Calculated properties

crystal; case; functional; remark; result
the reaction N(CH3)2* + HCOOH* → HN(CH3)2* + HCOO* on Mo(321); -; r2SCAN+rVV10//rev-vdW-DF2; the same calculation in rev-vdW-DF2 missed its lab check; activation barrier with respect to the separately adsorbed reactants 0.99 eV
gaseous MoCl2(OtBu); name: (tert-butoxo)dichloromolybdenum; ωB97M-V//ωB97X-D3(BJ); not checked against measurements; adiabatic ionisation potential (AIP) 7.75 eV